First-principles data

When Ca5Sb3F (I4/mcm) (at T = 600 K) is calculated with r2SCAN+rVV10, the phononic part of the thermal conductivity for heat flow along the crystallographic a axis is 0.70 W/(m K), the lattice contribution to the b-axis thermal conductivity is 0.70 W/(m K) and the c-axis phonon thermal conductivity kph is 0.77 W/(m K).

When Al2PbS4 (Cccm) (at T = 300 K) is calculated with r²SCAN, the phononic part of the thermal conductivity for heat flow along the crystallographic a axis is 2.7 W/(m K), the lattice contribution to the b-axis thermal conductivity is 0.52 W/(m K) and the c-axis phonon thermal conductivity kph is 0.53 W/(m K).

When electrons in AuOF (R-3) is calculated with HSE06 + SOC, the Seebeck coefficient α for a doping density of 1e+18/cm³ at 300 K is -630 uV/K, the Seebeck coefficient α for a doping density of 1e+19/cm³ at 300 K is -432 uV/K, the Seebeck coefficient α for a doping density of 1e+20/cm³ at 300 K is -239 uV/K and the Seebeck coefficient α for a doping density of 1e+21/cm³ at 300 K is -72 uV/K.

We ran r2SCAN+U on CrAsO4 (Imma) and found that its convex hull distance ΔE_hull is 17 meV per atom and its ρ is 4.13 g/cc.

When holes in the valence band of AlGaCu2S4 (I-42m) is calculated with HSE06 + SOC, the Seebeck coefficient α for a doping density of 1e+18/cm³ at 900 K is 736 uV/K, the Seebeck coefficient α for a doping density of 1e+19/cm³ at 900 K is 538 uV/K, the Seebeck coefficient α for a doping density of 1e+20/cm³ at 900 K is 343 uV/K and the Seebeck coefficient α for a doping density of 1e+21/cm³ at 900 K is 174 uV/K.

We ran r2SCAN + SOC on Rh2BaGe2 (I4/mmm) (remark: The undoped crystal's own electrons and holes change the coefficient by 10 μV/K or more up to 10²¹ per cm³ at 300 K, up to 10²¹ at 600 K and up to 10²¹ at 900 K, and the second set's often at heavier doping and lower temperature too. Those values, of which some even have their sign reversed, hang on the overlap, and on giving electrons and holes the same relaxation time. HSE06 gives these bands no gap) and found that its intrinsic σ/τ at 300 K is 200 ×10¹⁸ per Ω m s, its intrinsic σ/τ at 600 K is 210 ×10¹⁸ per Ω m s and its intrinsic σ/τ at 900 K is 210 ×10¹⁸ per Ω m s.

We ran r²SCAN on In5CaO8 (F-43m) and found that its ħω_ph at 50% of cumulative ρ(77 K) is 14 meV.

We ran r²SCAN on SrB2C2 (I4/mcm) and found that its vibrational free energy F_vib at T = 50 K is 110 meV per atom, its vibrational free energy F_vib at T = 100 K is 109 meV per atom, its vibrational free energy F_vib at T = 200 K is 103 meV per atom, its vibrational free energy F_vib at T = 298 K is 93 meV per atom, its vibrational free energy F_vib at T = 600 K is 32 meV per atom and its vibrational free energy F_vib at T = 1000 K is -96 meV per atom.